Simulation summary

PBEsol run on Ni2ZnCa2 [Immm, no. 71], biaxial ε_∥ = +0.8%, (100) plane finished: lowest ω_opt(Γ) (< 0 if imaginary) = 120.8 1/cm
PBEsol run on Mg2SeTe [P3m1, no. 156], external pressure of 4.5 GPa finished: lowest ω_opt(Γ) (< 0 if imaginary) = 34.98 1/cm
r2SCAN run on ZnK3F6 [P-1, no. 2], (001) plane strained biaxially by +3%, remaining dimensions unchanged finished: lowest ω_opt(Γ) (< 0 if imaginary) = 39.70 1/cm
PBEsol run on Zn3CdSeTe3 [Amm2, no. 38] finished: lowest ω_opt(Γ) (< 0 if imaginary) = 28.00 1/cm, directionally averaged lattice thermal conductivity κ_L at 300 K = 4.359 W/m-K, average κ_L at 300 K (isotopically pure) = 4.460 W/m-K
r2SCAN run on InCuCoTi [F-43m, no. 216] finished: lowest ω_opt(Γ) (< 0 if imaginary) = 122.9 1/cm
PET-OMat-S (machine-learned potential) run on Ga3Al2BP6 [P3m1], on the lattice of Ga3Al2BAs6 finished: lowest ω_opt(Γ) (< 0 if imaginary) = 55.85 1/cm
r2SCAN run on orthorhombic cesium lead tribromide finished: lowest ω_opt(Γ) (< 0 if imaginary) = 19.14 1/cm, ⟨ε_∞⟩ = 3.635, n_∞ (orientational average) = 1.907
SevenNet-l3i5 (machine-learned potential) run on ZnPt2TiLa [I-4m2, no. 119], biaxial ε_∥ = +1.5%, (100) plane finished: lowest ω_opt(Γ) (< 0 if imaginary) = 49.13 1/cm
PBEsol run on AuBa2As [R-3m, no. 166] finished: lowest ω_opt(Γ) (< 0 if imaginary) = 57.40 1/cm
PBEsol run on V4CN3 [Pmm2, no. 25] finished: lowest ω_opt(Γ) (< 0 if imaginary) = 274.7 1/cm, electron-phonon coupling strength λ = 0.286, electron MFP at 300 K = 5.359 nm
r2SCAN run on Al2Se3 [R-3c], on the lattice of Cr2Se3 finished: lowest ω_opt(Γ) (< 0 if imaginary) = 117.0 1/cm
HSE06 run on Cd2HgS2Te [Imm2] finished: lowest ω_opt(Γ) (< 0 if imaginary) = 33.03 1/cm
PET-MAD-S 1.6 (machine-learned potential) run on CdSr2Se2F2 [P-4m2, no. 115] finished: lowest ω_opt(Γ) (< 0 if imaginary) = 60.78 1/cm
PBEsol run on Pd3Zr [Pm-3m, no. 221], keeping the TiPd3 lattice finished: lowest ω_opt(Γ) (< 0 if imaginary) = 170.6 1/cm, electron-phonon coupling strength λ = 0.067, electron MFP at 300 K = 69.86 nm
optB88-vdW run on Al4AsSb3 [Pmm2, no. 25] finished: lowest ω_opt(Γ) (< 0 if imaginary) = 60.80 1/cm
vdW-DF3-opt2 run on AuWHf2 [P4/mmm, no. 123] finished: lowest ω_opt(Γ) (< 0 if imaginary) = 93.54 1/cm
HISS run on AlRhNi2 [P4/mmm, no. 123] (remark: doubtful: it relaxed to a cell whose proportions differ from the given one's by over 8%) finished: lowest ω_opt(Γ) (< 0 if imaginary) = 153.7 1/cm
r2SCAN run on Cd2Mg2CsP3 [R-3m, no. 166] finished: lowest ω_opt(Γ) (< 0 if imaginary) = 50.32 1/cm
PET-OMAD-S (machine-learned potential) run on CdK2SiSe4 [I-42m, no. 121], keeping the Ag2CdSiSe4 lattice finished: lowest ω_opt(Γ) (< 0 if imaginary) = -73.28 1/cm
PBEsol run on ScZrV2P2 [I4mm] finished: lowest ω_opt(Γ) (< 0 if imaginary) = 174.9 1/cm
r2SCAN run on AlGa2In2P5 [I-4m2, no. 119] finished: lowest ω_opt(Γ) (< 0 if imaginary) = 61.12 1/cm
r2SCAN run on AuCaSb [P63mc, no. 186], ε = +2.4% along [1-100], all other strain components zero finished: lowest ω_opt(Γ) (< 0 if imaginary) = 44.34 1/cm
PBEsol run on La3As2Bi [P-3m1, no. 164] finished: lowest ω_opt(Γ) (< 0 if imaginary) = 70.49 1/cm
r2SCAN run on CdCu2GeSe3Te [Cm, no. 8], under uniaxial strain of +0.5% in the [010] direction finished: lowest ω_opt(Γ) (< 0 if imaginary) = 45.48 1/cm
r2SCAN run on InPd2La [R-3m, no. 166] finished: lowest ω_opt(Γ) (< 0 if imaginary) = 71.64 1/cm
rVV10 run on Ga2Hg2S3Se [Cm, no. 8] finished: lowest ω_opt(Γ) (< 0 if imaginary) = 28.77 1/cm
PBEsol run on B2 iron monosilicide, biaxial ε_∥ = +2%, (110) plane finished: lowest ω_opt(Γ) (< 0 if imaginary) = 263.3 1/cm
r2SCAN run on AlLaSe2 [P21/m, no. 11] finished: lowest ω_opt(Γ) (< 0 if imaginary) = 64.23 1/cm, ⟨ε_∞⟩ = 11.68, n_∞ (orientational average) = 3.417
MACE-MPA-0 (machine-learned potential) run on germanium oxide [I-4, no. 82] finished: lowest ω_opt(Γ) (< 0 if imaginary) = 15.39 1/cm
r²SCAN+D3(BJ) run on InSCl [R3m] finished: lowest ω_opt(Γ) (< 0 if imaginary) = 34.28 1/cm
r²SCAN+D3(BJ) run on cinnabar (mercuric sulfide) [P3221, no. 154], strained +1.5% in shear between [0001] and [1-100] finished: lowest ω_opt(Γ) (< 0 if imaginary) = 36.38 1/cm
PBEsol run on strontium aluminum niobate [Fm-3m, no. 225], ε = +4.5% along [111], all other strain components zero finished: lowest ω_opt(Γ) (< 0 if imaginary) = -41.71 1/cm, ⟨ε_∞⟩ = 4.654, n_∞ (orientational average) = 2.157, optical birefringence (extraordinary minus ordinary) = 0.026